Calculated properties

Task: estimate the PBEsol + spin-orbit coupling result for epsilon-SnCu3 (Pmmn).
Answer: plasma frequency ω_p 7.3 eV, root mean square electron velocity on the Fermi surface 1.05 ×10⁶ m/s, logarithmic moment ω_ln of the Eliashberg function 12 meV, coupling-weighted RMS phonon energy 15 meV, λ⟨ω²⟩ 59 meV² and phonon energy at which the cumulative electron-phonon coupling λ(ω) reaches half its total 13 meV

Q: What does DFT (r2SCAN) give for β-divanadium nitride (P-31m)?
A: The a-axis plasma energy is 3.2 eV and the plasma frequency ω_p along c is 4.0 eV.

Task: estimate the DFT (r2SCAN) result for rock-salt ThC (Fm-3m).
Answer: plasma frequency ω_p 3.4 eV, root mean square electron velocity on the Fermi surface 0.47 ×10⁶ m/s, density of states at the Fermi level for both spins 0.40 per eV per atom, electron–phonon mass-enhancement parameter λ 0.70, transport electron-phonon coupling constant 0.73 and phonon energy at which the cumulative transport electron-phonon coupling reaches half its total 28 meV

Task: estimate the PBEsol + spin-orbit coupling result for B2 TlY.
Answer: plasma frequency ω_p 3.7 eV, root mean square electron velocity on the Fermi surface 0.41 ×10⁶ m/s, density of states at the Fermi level for both spins 0.82 per eV per atom, electron–phonon mass-enhancement parameter λ 0.31, transport electron-phonon coupling constant 0.55 and phonon energy at which the cumulative transport electron-phonon coupling reaches half its total 7.2 meV

Task: estimate the DFT (r2SCAN) result for Zr3Al4C6 (R-3m).
Answer: plasma frequency ω_p 2.5 eV, root mean square electron velocity on the Fermi surface 0.45 ×10⁶ m/s, logarithmic moment ω_ln of the Eliashberg function 39 meV, coupling-weighted RMS phonon energy 52 meV, λ⟨ω²⟩ 600 meV² and phonon energy at which the cumulative electron-phonon coupling λ(ω) reaches half its total 51 meV

Q: What does DFT (r2SCAN) give for CuNdSi (P63/mmc)?
A: The plasma frequency ω_p is 2.9 eV, the root mean square electron velocity on the Fermi surface is 0.39 ×10⁶ m/s, the density of states at the Fermi level for both spins is 0.44 per eV per atom, the electron–phonon mass-enhancement parameter λ is 0.31, the transport electron-phonon coupling constant is 0.35 and the phonon energy at which the cumulative transport electron-phonon coupling reaches half its total is 16 meV.

Q: What does DFT (r2SCAN) give for PtTe (R-3m)?
A: The plasma frequency ω_p is 5.9 eV, the root mean square electron velocity on the Fermi surface is 0.83 ×10⁶ m/s, the density of states at the Fermi level for both spins is 0.45 per eV per atom, the electron–phonon mass-enhancement parameter λ is 0.42, the transport electron-phonon coupling constant is 0.39 and the phonon energy at which the cumulative transport electron-phonon coupling reaches half its total is 9.4 meV.

Task: estimate the DFT (r2SCAN) result for Tm2Cu2In (P4/mbm).
Answer: a-axis plasma energy 3.3 eV and plasma frequency ω_p along c 5.4 eV

Q: What does DFT-PBEsol give for Ca3Ni3Si2 (Pnma)?
A: The plasma frequency ω_p is 2.4 eV, the root mean square electron velocity on the Fermi surface is 0.26 ×10⁶ m/s, the logarithmic moment ω_ln of the Eliashberg function is 19 meV, the coupling-weighted RMS phonon energy is 22 meV, the λ⟨ω²⟩ is 130 meV² and the phonon energy at which the cumulative electron-phonon coupling λ(ω) reaches half its total is 19 meV.

Q: What does DFT (r2SCAN) give for GaMgCa (P-62m)?
A: The a-axis plasma energy is 3.3 eV and the plasma frequency ω_p along c is 5.4 eV.

Q: What does DFT (r2SCAN) give for Co3Ge7 (Im-3m)?
A: The plasma frequency ω_p is 1.7 eV, the root mean square electron velocity on the Fermi surface is 0.34 ×10⁶ m/s, the logarithmic moment ω_ln of the Eliashberg function is 20 meV, the coupling-weighted RMS phonon energy is 23 meV, the λ⟨ω²⟩ is 58 meV² and the phonon energy at which the cumulative electron-phonon coupling λ(ω) reaches half its total is 21 meV.

Task: estimate the PBEsol + spin-orbit coupling result for SrAuIn2Ge (I4mm).
Answer: plasma frequency ω_p 4.4 eV, root mean square electron velocity on the Fermi surface 0.86 ×10⁶ m/s, logarithmic moment ω_ln of the Eliashberg function 9.1 meV, coupling-weighted RMS phonon energy 12 meV, λ⟨ω²⟩ 45 meV² and phonon energy at which the cumulative electron-phonon coupling λ(ω) reaches half its total 9.5 meV

Task: estimate the DFT (r2SCAN) result for CuTmAs2 (P4/nmm).
Answer: plasma frequency ω_p 5.4 eV, root mean square electron velocity on the Fermi surface 1.09 ×10⁶ m/s, density of states at the Fermi level for both spins 0.17 per eV per atom, electron–phonon mass-enhancement parameter λ 0.45, transport electron-phonon coupling constant 0.97 and phonon energy at which the cumulative transport electron-phonon coupling reaches half its total 12 meV

Q: What does DFT (r2SCAN) give for AlZnIr2 (P4/mmm)?
A: The plasma frequency ω_p is 6.9 eV, the root mean square electron velocity on the Fermi surface is 1.07 ×10⁶ m/s, the logarithmic moment ω_ln of the Eliashberg function is 16 meV, the coupling-weighted RMS phonon energy is 22 meV, the λ⟨ω²⟩ is 58 meV² and the phonon energy at which the cumulative electron-phonon coupling λ(ω) reaches half its total is 15 meV.

Task: estimate the DFT (r2SCAN) result for Nb3Sb (Pm-3n).
Answer: plasma frequency ω_p 2.4 eV, root mean square electron velocity on the Fermi surface 0.36 ×10⁶ m/s, density of states at the Fermi level for both spins 0.31 per eV per atom, electron–phonon mass-enhancement parameter λ 0.35, transport electron-phonon coupling constant 0.35 and phonon energy at which the cumulative transport electron-phonon coupling reaches half its total 21 meV
As measured, Nb3Sb (Pm-3n) has an electron–phonon coupling constant of 0.3 (A15).

Task: estimate the DFT (r2SCAN) result for Li4Pr3Ge4 (Immm).
Answer: plasma frequency ω_p 2.7 eV, root mean square electron velocity on the Fermi surface 0.50 ×10⁶ m/s, logarithmic moment ω_ln of the Eliashberg function 15 meV, coupling-weighted RMS phonon energy 21 meV, λ⟨ω²⟩ 120 meV² and phonon energy at which the cumulative electron-phonon coupling λ(ω) reaches half its total 15 meV